Calculations on the reaction Ni(dmap)2* → Ni(CH3N(CH3)CHCH(CH3)O)(dmap)* + H* on Ni/Si-terminated NiSi(111) (dmap: 1-dimethylamino-2-propoxide) with harmonic transition-state theory on optB88-vdW//rev-vdW-DF2 (remark: the same calculation in rev-vdW-DF2 missed its lab check on barriers; the surface itself rearranges; DFT didn't follow the whole path) yield a log₁₀ of the forward rate constant kf (s⁻¹) at 200 °C of -6.5, a log₁₀ of the forward rate constant kf (s⁻¹) at 300 °C of -3.1, a log₁₀ of the forward rate constant kf (s⁻¹) at 400 °C of -0.7, a log10 of the reverse rate constant in s⁻¹ at 300 °C, per site at unit coverages of -19.9 and a reactive sticking coefficient at 300 °C (log10) of 0.0.
With harmonic transition-state theory on optB88-vdW//rev-vdW-DF2, we obtain for MoOCl* dissociation to MoCl* + O* at the (111) surface of molybdenum (remark: the same calculation in rev-vdW-DF2 missed its lab check on barriers) a log₁₀ of the forward rate constant kf (s⁻¹) at 200 °C of 4.9, a log₁₀ of the forward rate constant kf (s⁻¹) at 300 °C of 6.4, a log₁₀ of the forward rate constant kf (s⁻¹) at 400 °C of 7.3 and a log10 of the reverse rate constant in s⁻¹ at 300 °C, per site at unit coverages of 7.4.